Task: estimate the r²SCAN+rVV10 result for a surface W atom (bonded to 10 W, and to Ta of the adsorbate; level with the adsorbate-free surface's top heavy atom) beside reacted TaCl5 (split into Cl4Ta (on W) and Cl (on W)) on bare W(110) surface (adsorbed at an areal density of 0.88/nm²) (remark: other products may be lower).
Answer: shortest bond length W-W 2.68 Å, longest bond length W-W 3.26 Å and bond length W-Ta (to the adsorbate) 2.64 Å